An O atom (bonded to 3 In at 2.07 to 2.18 Å) in amorphous ternary oxide containing indium and gallium in a mole ratio of 3 to 1 (quenched structure 2, no defects) was studied in LAK on r²SCAN geometries (remark: such values missed their lab check; a learned potential made the glass), where its ¹⁷O quadrupolar coupling constant C_Q equals 2.58 MHz.
the dissociation of adsorbed CH3CHCH2 into adsorbed CH2CHCH2 and H on Mo(111) was studied in RPBE//rev-vdW-DF2 (remark: not checked against measurements), where its energy change of the surface reaction, each species adsorbed on its own equals -0.27 eV.
An O atom (bonded to 3 In and 1 Zn; 3.05 Å from the defect) at interstitial H (charge -1; as H on metal; nearest metals Zn at 1.7 Å, Zn at 1.7 Å, In at 3.0 Å, In at 3.2 Å and Ga at 3.3 Å) in In-Ga-Zn oxide (amorphous, 3:1:2 metal atomic ratio) was studied in DFT-r2SCAN (remark: such values missed their lab check; a learned potential made the glass; the structure isn't a minimum in HSE06; usually not the lowest form at this charge; includes a lasting rearrangement of the glass), where its ¹⁷O quadrupolar coupling constant C_Q equals 1.49 MHz and its quadrupole asymmetry parameter η equals 0.80.
Within r²SCAN+rVV10, antimony-doped wurtzite GaN (8.33% of cation sites) (fully relaxed, single Ga44Sb4N48 SQS) (remark: not checked against measurements) is found to have a piezoelectric coupling coefficient k_t^2 of 0.1 %.
A surface F atom (bonded to Hf, and to In of the adsorbate; 0.1 Å above the adsorbate-free surface's top heavy atom; one of 2 alike) beside reacted InMe3 (split into C2H6In (on F) and CH3 (on Hf)) on fluorinated monoclinic HfO2(-111), with 18.3 F per nm² (coverage 0.76 per nm²) was studied in r²SCAN ΔSCF on r²SCAN+rVV10 geometries (remark: its lab check passed, but had no case like this; the surface is metastable, as it has a lower form; other products may be lower), where its F 1s core ionization energy (relative to the vacuum level of the surface with no adsorbate, calibrated using one experimental peak) equals 692.06 eV.
Within ωB97M(2)//PBE0-D3(BJ), the gas-phase reaction Rh(EtCp)(CO)2 → Rh(EtCp)(CO) + CO (remark: not checked against measurements; a ground state's spin is unsure) is found to have a molar enthalpy of reaction at 298 K of 231.2 kJ/mol.
A Zn atom (bonded to 4 O; 2.85 Å from the defect) at interstitial H (charge -1; as H on metal; nearest metals In at 1.7 Å, Zn at 2.8 Å, Ga at 3.6 Å and Ga at 3.8 Å) in a-InGaZnO4 (low density, 4.75 g/cc) was studied in DFT-r2SCAN (remark: not checked against measurements; a learned potential made the glass; usually not the lowest form at this charge; without the cell's charged background, about 0.2 eV higher per unit of positive charge; with the core hole its sign may differ), where its initial-state contribution to the Zn 1s binding energy shift from the average over Zn atoms in the defect-free film equals -0.03 eV and its initial-state chemical shift of the Zn 1s XPS binding energy from the same atom's defect-free value equals 0.05 eV.
Within r²SCAN+rVV10//rev-vdW-DF2, the reaction Ni(PF3)2* → Ni(PF3)* + PF3* on Ni/Si-terminated NiSi(111) (remark: this method puts whole depositions too far uphill) is found to have an energy change of the surface reaction, each species adsorbed on its own of -0.45 eV.
the aqueous cleavage of the Si-N bond of Si(NHSiH3)(OSiH3)(OH)-NHSiH3 (a cluster model of silicon oxynitride) by water (helped by H3PO4) (3 further explicit waters, etchant at 1 mol/L, associative path) was studied in ωB97M-V/C-PCM//B3LYP-D4 (remark: this method missed its lab check; ωB97M-V's Si-N barriers are far below those from measured etch rates), where its ΔG‡(25 °C, largest rise from reactants or any earlier minimum) equals 56.2 kJ/mol and its log10(k_Eyring/s⁻¹) per bond at 25 °C with 1 mol/L etchant equals 2.9.
Within rev-vdW-DF2, N2H4* → 2 NH2* on NH-precovered Rh(111) (7.9 NH/nm²) (simulation cell of 1.01 nm² in the surface plane) (remark: this method missed its lab check on clean surfaces' barriers; the layer rearranges into a higher form than its reference, and a lower one may exist; the barrier may be too high, as the path starts above the reactants' lowest state) is found to have an activation energy from the adsorbed reactant of 0.78 eV and a reverse activation barrier from the separately adsorbed products of 1.08 eV.
the aqueous cleavage of the Si-O bond of Si(OH)2F-OSi(OH)3 (a cluster model of SiO2) by OH⁻ (2 further explicit waters, etchant at 1 mol/L, an alternative to the lowest path found, associative path) was studied in DLPNO-CCSD(T)/CBS//B3LYP-D4 plus ωB97M-V/SMD solvation (remark: this method missed its lab check), where its ΔG‡(25 °C, largest rise from reactants or any earlier minimum) equals 42.7 kJ/mol.
wz-AlN:Zn,Ti with 8.33% Zn and 8.33% Ti as percentages of all cation sites (stress-free, Al40Zn4Ti4N48 SQS supercell, one configuration, monodomain) was studied in DFT (LDA) (remark: not checked against measurements), where its elastic stiffness C11 equals 365 GPa, its elastic stiffness C12 equals 149 GPa, its elastic stiffness C13 equals 123 GPa, its elastic stiffness C33 equals 318 GPa and its elastic stiffness C44 equals 104 GPa.
the dissociation of adsorbed C2H6 into adsorbed C2H5 and H on Ru(10-11) was studied in harmonic transition-state theory on RPBE//rev-vdW-DF2 (remark: the reactant is unbound in this method, so this means little), where its log10(k_1/s⁻¹), forward step, T = 200 °C equals 5.5, its log10(k_1/s⁻¹), forward step, T = 300 °C equals 6.6 and its log10(k_1/s⁻¹), forward step, T = 400 °C equals 7.4.
Within r²SCAN+rVV10, a P atom (bonded to 3 O) of gaseous trimethoxyphosphine (P(OMe)3) (isolated molecular species) is found to have a minimum bond distance r_min(P–O) of 1.61 Å and a longest P–O bond length of 1.65 Å.
Within r²SCAN + SOC + Boltzmann transport with a constant relaxation time, Na2AuSn3 (P63/mmc) (r2SCAN structure) (remark: the same calculation in r2SCAN missed its lab check on Hall coefficients for a constant mean free path; the mean Hall coefficient's sign depends on the scattering that is assumed) is found to have a weak-field ordinary Hall coefficient at 295 K with the magnetic field along the a axis of 8.68 ×10⁻¹⁰ m³/C, a weak-field ordinary Hall constant at 295 K for a c-axis field (positive if hole-like) of 41.6 ×10⁻¹⁰ m³/C and an ordinary Hall coefficient R_0 in the weak-field limit at 295 K, averaged over directions (negative for electron-like carriers) of 19.7 ×10⁻¹⁰ m³/C.
C trapped at a vacancy of Si in Ni3Si (Pm-3m) was studied in RPBE on rescaled r²SCAN geometries (remark: not checked against measurements), where its base-10 logarithm of the number of vacancies per host atom needed to bind half of the carbon atoms at 100 °C equals -10.6, its base-10 logarithm of the number of vacancies per host atom needed to bind half of the carbon atoms at 400 °C equals -6.7 and its base-10 logarithm of the number of vacancies per host atom needed to bind half of the carbon atoms at 800 °C equals -4.9.